First-principles data

## a-In-Ga-O (cation ratio In:Ga = 3:1), O atom (bonded to 3 In and 1 Ga; 1.98 Å from the defect) at interstitial H (charge +1; as a hydroxyl; nearest metals Ga at 2.2 Å, In at 2.6 Å, In at 3.0 Å, Ga at 3.1 Å and In at 3.2 Å)
r2SCAN results
remark: not checked against measurements; a learned potential made the glass; without the cell's charged background, about 0.2 eV higher per unit of positive charge; with the core hole its sign may differ
initial-state O 1s core-level shift (CLS) from the mean O binding energy in the defect-free film: 0.14 eV
initial-state O 1s core-level binding energy shift relative to the same atom in the defect-free structure: 0.12 eV

## amorphous In-Ga-Zn-O (In:Ga:Zn = 3:2:1), O atom (bonded to 2 In and 2 Zn; 3.80 Å from the defect) at an O vacancy (charge 0; the missing O was bonded to 1 In, 1 Ga and 1 Zn; nearest metals In at 1.8 Å, Ga at 2.5 Å, Zn at 2.6 Å, Zn at 2.7 Å and In at 3.3 Å)
r2SCAN results
remark: not checked against measurements; a learned potential made the glass; it may ionize in a larger cell; with the core hole its sign may differ
initial-state O 1s core-level shift (CLS) from the mean O binding energy in the defect-free film: 0.06 eV
initial-state O 1s core-level binding energy shift relative to the same atom in the defect-free structure: -0.02 eV

## amorphous In-Ga-Zn-O (In:Ga:Zn = 1:2:1), O atom (bonded to 1 In, 1 Ga and 1 Zn; 2.82 Å from the defect) at interstitial H (charge +1; as a hydroxyl; nearest metals In at 2.6 Å, Zn at 2.7 Å, In at 2.8 Å, Zn at 2.9 Å and In at 3.0 Å)
r2SCAN results
remark: not checked against measurements; a learned potential made the glass; without the cell's charged background, about 0.2 eV higher per unit of positive charge; with the core hole its sign may differ
initial-state O 1s core-level shift (CLS) from the mean O binding energy in the defect-free film: -0.41 eV
initial-state O 1s core-level binding energy shift relative to the same atom in the defect-free structure: 0.21 eV

## a-In-Ga-O (cation ratio In:Ga = 1:1), O atom (bonded to 2 In and 2 Ga; 2.81 Å from the defect) at an O vacancy holding one H (charge -1; as H on metal; the missing O was bonded to 2 In and 1 Ga; nearest metals Ga at 1.5 Å, In at 1.8 Å, In at 2.3 Å, Ga at 3.0 Å and Ga at 3.3 Å)
r2SCAN results
remark: not checked against measurements; a learned potential made the glass; it may ionize in a larger cell; metals trap two of the electrons, and in HSE06 such forms are almost never as stable as charge +1; without the cell's charged background, about 0.2 eV higher per unit of positive charge; with the core hole its sign may differ
initial-state O 1s core-level shift (CLS) from the mean O binding energy in the defect-free film: 0.65 eV
initial-state O 1s core-level binding energy shift relative to the same atom in the defect-free structure: 0.10 eV

## amorphous In-Ga-Zn oxide (In:Ga:Zn = 3:1:1), O atom (bonded to 3 In and 1 Ga; 3.11 Å from the defect) at an O vacancy (charge 0; the missing O was bonded to 1 In and 2 Ga; nearest metals In at 1.5 Å, Ga at 1.6 Å, Ga at 2.4 Å, Zn at 2.7 Å and In at 3.4 Å)
r2SCAN results
remark: not checked against measurements; a learned potential made the glass; with the core hole its sign may differ
initial-state O 1s core-level shift (CLS) from the mean O binding energy in the defect-free film: 0.31 eV
initial-state O 1s core-level binding energy shift relative to the same atom in the defect-free structure: -0.04 eV

## amorphous In-Ga-Zn-O (In:Ga:Zn = 5:1:6), O atom (bonded to 2 In, 1 Ga and 1 Zn; 2.40 Å from the defect) at an O vacancy holding one H (charge -1; as H on metal; the missing O was bonded to 3 In and 1 Ga; nearest metals In at 2.2 Å, In at 2.6 Å, Ga at 2.7 Å, In at 2.8 Å and In at 3.3 Å)
r2SCAN results
remark: not checked against measurements; a learned potential made the glass; it may ionize in a larger cell; metals trap two of the electrons, and in HSE06 such forms are almost never as stable as charge +1; without the cell's charged background, about 0.2 eV higher per unit of positive charge; with the core hole its sign may differ
initial-state O 1s core-level shift (CLS) from the mean O binding energy in the defect-free film: -0.25 eV
initial-state O 1s core-level binding energy shift relative to the same atom in the defect-free structure: -0.22 eV

## a-In-Ga-O (cation ratio In:Ga = 1:5), O atom (bonded to 4 Ga; 2.56 Å from the defect) at interstitial H (charge +1; as a hydroxyl; nearest metals Ga at 2.3 Å, Ga at 2.5 Å, Ga at 2.5 Å, Ga at 2.7 Å and Ga at 3.2 Å)
r2SCAN results
remark: not checked against measurements; a learned potential made the glass; without the cell's charged background, about 0.2 eV higher per unit of positive charge; with the core hole its sign may differ
initial-state O 1s core-level shift (CLS) from the mean O binding energy in the defect-free film: 0.07 eV
initial-state O 1s core-level binding energy shift relative to the same atom in the defect-free structure: 0.05 eV

## amorphous In-Ga-Zn oxide (In:Ga:Zn = 1:1:2), O atom (bonded to 2 In and 2 Zn; 3.26 Å from the defect) at interstitial H (charge +1; as a hydroxyl; nearest metals Zn at 2.5 Å, Zn at 2.5 Å, In at 2.7 Å, In at 2.7 Å and In at 2.7 Å)
r2SCAN results
remark: not checked against measurements; a learned potential made the glass; includes a lasting rearrangement of the glass; without the cell's charged background, about 0.2 eV higher per unit of positive charge; with the core hole its sign may differ
initial-state O 1s core-level shift (CLS) from the mean O binding energy in the defect-free film: -0.25 eV
initial-state O 1s core-level binding energy shift relative to the same atom in the defect-free structure: 0.06 eV

## amorphous In-Ga-Zn-O (In:Ga:Zn = 2:1:3), O atom (bonded to 2 In and 2 Zn; 3.63 Å from the defect) at interstitial H (charge +1; as a hydroxyl; nearest metals Zn at 2.5 Å, Zn at 2.5 Å, Zn at 2.6 Å, In at 2.7 Å and In at 3.2 Å)
r2SCAN results
remark: not checked against measurements; a learned potential made the glass; includes a lasting rearrangement of the glass; without the cell's charged background, about 0.2 eV higher per unit of positive charge; with the core hole its sign may differ
initial-state O 1s core-level shift (CLS) from the mean O binding energy in the defect-free film: 0.04 eV
initial-state O 1s core-level binding energy shift relative to the same atom in the defect-free structure: 0.08 eV

## a-In-Ga-O (cation ratio In:Ga = 1:2), O atom (bonded to 1 In and 2 Ga; 3.30 Å from the defect) at an O vacancy (charge +2; the missing O was bonded to 1 In and 2 Ga; nearest metals Ga at 2.1 Å, Ga at 2.4 Å, Ga at 2.8 Å, In at 3.2 Å and Ga at 3.4 Å)
r2SCAN results
remark: not checked against measurements; a learned potential made the glass; includes a lasting rearrangement of the glass; without the cell's charged background, about 0.2 eV higher per unit of positive charge; with the core hole its sign may differ
initial-state O 1s core-level shift (CLS) from the mean O binding energy in the defect-free film: 0.30 eV
initial-state O 1s core-level binding energy shift relative to the same atom in the defect-free structure: 0.04 eV

## amorphous In-Ga-Zn-O (In:Ga:Zn = 2:1:1), O atom (bonded to 3 In and 1 Ga; 3.21 Å from the defect) at an O vacancy holding one H (charge +1; as H on metal; the missing O was bonded to 3 In and 1 Zn; nearest metals In at 2.0 Å, Zn at 2.0 Å, In at 2.3 Å, In at 2.4 Å and Ga at 3.2 Å)
r2SCAN results
remark: not checked against measurements; a learned potential made the glass; without the cell's charged background, about 0.2 eV higher per unit of positive charge; with the core hole its sign may differ
initial-state O 1s core-level shift (CLS) from the mean O binding energy in the defect-free film: 0.35 eV
initial-state O 1s core-level binding energy shift relative to the same atom in the defect-free structure: 0.15 eV

## amorphous In-Ga-Zn oxide (In:Ga:Zn = 10:1:1), O atom (bonded to 4 In; 3.00 Å from the defect) at interstitial H (charge -1; as a hydroxyl; nearest metals In at 2.7 Å, In at 2.8 Å, Zn at 2.9 Å, In at 3.2 Å and In at 3.3 Å)
r2SCAN results
remark: not checked against measurements; a learned potential made the glass; it may ionize in a larger cell; metals trap two of the electrons, and in HSE06 such forms are almost never as stable as charge +1; without the cell's charged background, about 0.2 eV higher per unit of positive charge; with the core hole its sign may differ
initial-state O 1s core-level shift (CLS) from the mean O binding energy in the defect-free film: -0.12 eV
initial-state O 1s core-level binding energy shift relative to the same atom in the defect-free structure: -0.26 eV

## amorphous In-Ga-Zn-O (In:Ga:Zn = 2:1:2), O atom (bonded to 3 In and 1 Zn; 3.51 Å from the defect) at an O vacancy holding two H (charge +2; as one H on metal and a hydroxyl; the missing O was bonded to 3 In and 1 Zn; nearest metals Zn at 1.9 Å, In at 2.1 Å, In at 2.2 Å, Ga at 3.7 Å and In at 3.8 Å)
r2SCAN results
remark: not checked against measurements; a learned potential made the glass; without the cell's charged background, about 0.2 eV higher per unit of positive charge; with the core hole its sign may differ
initial-state O 1s core-level shift (CLS) from the mean O binding energy in the defect-free film: 0.18 eV
initial-state O 1s core-level binding energy shift relative to the same atom in the defect-free structure: 0.09 eV

## a-Ga-Zn-O (cation ratio Ga:Zn = 1:1), O atom (bonded to 1 Ga and 2 Zn; 3.59 Å from the defect) at an O vacancy with one H 2.8 Å away (charge -1; as H on metal; the missing O was bonded to 2 Ga and 1 Zn; the metals nearest to the vacant site are Ga at 1.5 Å, Zn at 1.9 Å, Ga at 2.1 Å, Zn at 3.3 Å and Ga at 3.4 Å)
r2SCAN results
remark: not checked against measurements; a learned potential made the glass; metals trap two of the electrons; without the cell's charged background, about 0.2 eV higher per unit of positive charge; with the core hole its sign may differ
initial-state O 1s core-level shift (CLS) from the mean O binding energy in the defect-free film: -0.31 eV
initial-state O 1s core-level binding energy shift relative to the same atom in the defect-free structure: -0.04 eV

## a-In-Zn-O (cation ratio In:Zn = 1:3), O atom (bonded to 5 Zn; 2.49 Å from the defect) at interstitial H (charge +1; as a hydroxyl; nearest metals Zn at 2.2 Å, Zn at 2.3 Å, Zn at 2.5 Å, Zn at 2.7 Å and Zn at 2.7 Å)
r2SCAN results
remark: not checked against measurements; a learned potential made the glass; without the cell's charged background, about 0.2 eV higher per unit of positive charge; with the core hole its sign may differ
initial-state O 1s core-level shift (CLS) from the mean O binding energy in the defect-free film: 0.12 eV
initial-state O 1s core-level binding energy shift relative to the same atom in the defect-free structure: 0.17 eV

## a-In-Ga-O (cation ratio In:Ga = 2:1), O atom (neighbours Ga at 2.07 Å (which has 5 O), In at 2.15 Å (6 O), In at 2.23 Å (5 O), In at 2.30 Å (6 O)), melt-quench model no. 5, without defects
r2SCAN results
remark: not checked against measurements; a learned potential made the glass
initial-state O 1s core-level shift (CLS) from the mean O binding energy in the defect-free film: 0.37 eV

## a-In-Zn-O (cation ratio In:Zn = 2:1), O atom (bonded to 3 In and 1 Zn; 1.74 Å from the defect) at two interstitial H from a split H2 (charge 0; as one H on metal and a hydroxyl; the metals nearest to either H are Zn at 1.6 Å, Zn at 1.7 Å, In at 2.6 Å, Zn at 2.6 Å and In at 2.6 Å)
r2SCAN results
remark: not checked against measurements; a learned potential made the glass; with the core hole its sign may differ
initial-state O 1s core-level shift (CLS) from the mean O binding energy in the defect-free film: -0.30 eV
initial-state O 1s core-level binding energy shift relative to the same atom in the defect-free structure: 0.00 eV

## a-Ga-Zn-O (cation ratio Ga:Zn = 1:5), O atom (bonded to 1 Ga and 3 Zn; 2.72 Å from the defect) at an O vacancy (charge 0; the missing O was bonded to 4 Zn; nearest metals Zn at 1.6 Å, Zn at 1.7 Å, Zn at 1.9 Å, Zn at 2.4 Å and Zn at 3.1 Å)
r2SCAN results
remark: not checked against measurements; a learned potential made the glass; with the core hole its sign may differ
initial-state O 1s core-level shift (CLS) from the mean O binding energy in the defect-free film: 0.16 eV
initial-state O 1s core-level binding energy shift relative to the same atom in the defect-free structure: 0.21 eV

## amorphous In-Zn oxide (In:Zn = 1:5), O atom (bonded to 1 In and 3 Zn; 3.89 Å from the defect) at interstitial H (charge -1; as a hydroxyl; nearest metals Zn at 2.0 Å, Zn at 2.3 Å, Zn at 2.5 Å, Zn at 2.5 Å and Zn at 2.8 Å)
r2SCAN results
remark: not checked against measurements; a learned potential made the glass; it may ionize in a larger cell; metals trap two of the electrons, and in HSE06 such forms are almost never as stable as charge +1; without the cell's charged background, about 0.2 eV higher per unit of positive charge; with the core hole its sign may differ
initial-state O 1s core-level shift (CLS) from the mean O binding energy in the defect-free film: -0.09 eV
initial-state O 1s core-level binding energy shift relative to the same atom in the defect-free structure: -0.10 eV

## a-Ga-Zn-O (cation ratio Ga:Zn = 1:2), O atom (bonded to 1 Ga and 3 Zn; 3.30 Å from the defect) at an O vacancy holding one H (charge +1; as H on metal; the missing O was bonded to 1 Ga and 2 Zn; nearest metals Ga at 1.7 Å, Zn at 1.9 Å, Zn at 3.3 Å, Zn at 3.3 Å and Ga at 3.3 Å)
r2SCAN results
remark: not checked against measurements; a learned potential made the glass; without the cell's charged background, about 0.2 eV higher per unit of positive charge; with the core hole its sign may differ
initial-state O 1s core-level shift (CLS) from the mean O binding energy in the defect-free film: 0.09 eV
initial-state O 1s core-level binding energy shift relative to the same atom in the defect-free structure: 0.09 eV

## amorphous In-Ga-Zn-O (In:Ga:Zn = 1:3:6), O atom (bonded to 1 In, 1 Ga and 1 Zn; 3.16 Å from the defect) at an O vacancy (charge 0; the missing O was bonded to 1 Ga and 3 Zn; nearest metals Ga at 1.6 Å, Zn at 1.7 Å, Zn at 1.8 Å, Zn at 2.7 Å and Zn at 3.0 Å)
r2SCAN results
remark: not checked against measurements; a learned potential made the glass; with the core hole its sign may differ
initial-state O 1s core-level shift (CLS) from the mean O binding energy in the defect-free film: -0.09 eV
initial-state O 1s core-level binding energy shift relative to the same atom in the defect-free structure: -0.13 eV

## amorphous In-Ga-Zn-O (In:Ga:Zn = 1:3:2), O atom (bonded to 2 Ga and 1 Zn; 3.42 Å from the defect) at an O vacancy with one H 2.2 Å away (charge -1; as H on metal; the missing O was bonded to 3 Ga; the metals nearest to the vacant site are Ga at 1.6 Å, Ga at 1.6 Å, Ga at 2.5 Å, Ga at 3.2 Å and Ga at 3.3 Å)
r2SCAN results
remark: not checked against measurements; a learned potential made the glass; metals trap two of the electrons, and in HSE06 such forms are almost never as stable as charge +1; without the cell's charged background, about 0.2 eV higher per unit of positive charge; with the core hole its sign may differ
initial-state O 1s core-level shift (CLS) from the mean O binding energy in the defect-free film: -0.04 eV
initial-state O 1s core-level binding energy shift relative to the same atom in the defect-free structure: -0.17 eV

## amorphous In-Ga-Zn-O (In:Ga:Zn = 1:1:4), O atom (bonded to 1 In and 3 Zn; 3.93 Å from the defect) at interstitial H (charge -1; as a hydroxyl; nearest metals Zn at 2.4 Å, Ga at 2.6 Å, Zn at 2.6 Å, Ga at 2.7 Å and Zn at 2.8 Å)
r2SCAN results
remark: not checked against measurements; a learned potential made the glass; the structure isn't a minimum in HSE06; it may ionize in a larger cell; metals trap two of the electrons, and in HSE06 such forms are almost never as stable as charge +1; includes a lasting rearrangement of the glass; without the cell's charged background, about 0.2 eV higher per unit of positive charge; with the core hole its sign may differ
initial-state O 1s core-level shift (CLS) from the mean O binding energy in the defect-free film: 0.15 eV
initial-state O 1s core-level binding energy shift relative to the same atom in the defect-free structure: -0.09 eV

## amorphous In-Ga-Zn-O (In:Ga:Zn = 1:4:1), O atom (bonded to 2 Ga and 1 Zn; 3.43 Å from the defect) at an O vacancy (charge +2; the missing O was bonded to 2 Ga and 2 Zn; nearest metals Ga at 2.0 Å, Zn at 2.4 Å, Ga at 2.8 Å, Zn at 2.9 Å and Zn at 3.3 Å)
r2SCAN results
remark: not checked against measurements; a learned potential made the glass; without the cell's charged background, about 0.2 eV higher per unit of positive charge; with the core hole its sign may differ
initial-state O 1s core-level shift (CLS) from the mean O binding energy in the defect-free film: -0.40 eV
initial-state O 1s core-level binding energy shift relative to the same atom in the defect-free structure: -0.49 eV